First-principles data

With PBEsol, we obtain for Ba2MgCl6 [P-62m] a frequency of the lowest Γ-point optical mode (negative values denote imaginary frequencies) of 66.25 cm⁻¹, an average ε_∞ of 3.636 and a directionally averaged long-wavelength refractive index of 1.907. Experimentally, Ba2MgCl6 (phase not stated) has a refractive index of 1.726 (at 589 nm, greatest principal value).
Calculations on Zn7S2Se3Te2 [R3m] with PET-MAD-S 1.6+D3(BJ) (machine-learned potential) yield a shear modulus (VRH average) of 29.47 GPa, a Young's modulus (Voigt–Reuss–Hill average) of 76.31 GPa, an elastic stiffness constant C11 of 107.2 GPa, an elastic stiffness constant C12 of 41.16 GPa, an elastic stiffness constant C13 of 35.96 GPa and an elastic stiffness constant C33 of 117.8 GPa.